Simulation summary

Compound & System & Functional & Effective coordination number (ECN) of Pr & Mean bond length around Pr [Å] & Effective coordination number (ECN) of Zr & Mean bond length around Zr [Å] & Effective coordination number (ECN) of O & Mean bond length around O [Å] \\
\hline
Pr-substituted Pbca ZrO2 (antipolar orthorhombic), Pr/(all cations) = 6.25%, compensating O vacancy site fraction = 1.56% & stress-free, one quasi-random Zr30Pr2O63 cell & r²SCAN+rVV10 & 6.5 & 2.361 & 6.7 & 2.148 & 3.4 & 2.152 \\